Calculated properties

Hf2WV2Se10 (P-3m1) / rVV10 / crystal density: 6.887 g/cc / average nearest-neighbor distance ⟨dNN⟩: 2.617 angstrom / cell parameter a: 3.609 angstrom / cell length c: 30.62 angstrom / average nearest-neighbor distance at the 6-coordinate W site: 2.620 angstrom